Pd3Fe (space group R-3m, No. 166) | HSE06 (remark: doubtful: the cells may be in different spin or electronic states, so their differences needn't come from the stated change) | D(E) averaged from about 0.2 eV below to about 0.2 eV above EF 0.462 states/eV per atom | spin polarization around the Fermi energy -55.24 % | largest local magnetic moment (spin contribution) 3.549 Bohr magnetons [measured: Pd3Fe (Cu3Au (L1_2) type, ordered, Pm-3m): ordered moment 3 μB (for Fe, extrapolated to 0 K, neutron diffraction and magnetization)]
Sc2Pt4AlSi (space group Amm2) | optB88-vdW | D(E) averaged from about 0.2 eV below to about 0.2 eV above EF 0.325 states/eV per atom
Al3ZnRu2(101) surface (space group P4/mmm, No. 123), 5.8 Å thick | HSE06 | D(E) averaged from about 0.2 eV below to about 0.2 eV above EF 0.397 states/eV per atom
HfYP2(11-20) surface (space group R-3m, No. 166), 3.8 Å thick | HISS+SOC (remark: doubtful) | D(E) averaged from about 0.2 eV below to about 0.2 eV above EF 0.383 states/eV per atom
RhPd (space group P3m1), (11-20) surface, 6.8 Å film | optB88-vdW (remark: doubtful) | D(E) averaged from about 0.2 eV below to about 0.2 eV above EF 1.814 states/eV per atom
Pd2Nb3(101) surface (space group I4/mmm, No. 139), 11.0 Å thick | r2SCAN+SOC | D(E) averaged from about 0.2 eV below to about 0.2 eV above EF 0.920 states/eV per atom
InRh2U2 (space group P4/mbm, No. 127) | WC | D(E) averaged from about 0.2 eV below to about 0.2 eV above EF 2.250 states/eV per atom | spin polarization around the Fermi energy 49.13 % | largest local magnetic moment (spin contribution) 1.222 Bohr magnetons
Sn2InPd2Au (space group P-3m1, No. 164) | r2SCAN | D(E) averaged from about 0.2 eV below to about 0.2 eV above EF 0.381 states/eV per atom
Co2PtSi2 (space group P4/mbm) | r2SCAN | D(E) averaged from about 0.2 eV below to about 0.2 eV above EF 0.556 states/eV per atom
Cu2Ni2Co(0001) surface (space group P-3m1, No. 164), 10.2 Å thick | PBEsol | D(E) averaged from about 0.2 eV below to about 0.2 eV above EF 0.959 states/eV per atom | spin polarization around the Fermi energy -61.74 % | largest local magnetic moment (spin contribution) 1.719 Bohr magnetons
Sc5Ag4In (space group P4/mmm) | OFR2 | D(E) averaged from about 0.2 eV below to about 0.2 eV above EF 0.767 states/eV per atom
Mo5Ta4(110) surface (space group I4/mmm, No. 139), 6.8 Å thick | PBEsol | D(E) averaged from about 0.2 eV below to about 0.2 eV above EF 1.039 states/eV per atom